DFT results

compound & system & method & remark & principal ¹⁸³W hyperfine value (smallest in size) [MHz] & principal ¹⁸³W hyperfine value (middle in size) [MHz] & principal ¹⁸³W hyperfine value (largest in size) [MHz] \\
\hline
baddeleyite-type HfO₂ & tungsten substituting for hafnium neighboring tin substituting for hafnium, charge 0, spin 1, about C1 symmetry, nucleus: W with 7 O at 2.02 to 2.19 Å, part of the defect and with the most spin & HSE06 & transition-metal guests' couplings missed their lab check; much of the isotropic part may be the PAW potential's error; the PAW potential made test molecules' isotropic parts too large; the orbital term is left out, and may be large; the isotropic part lacks core polarization; in a test radical the isotropic part was over 25% off the all-electron value & -159 & -177 & -197 \\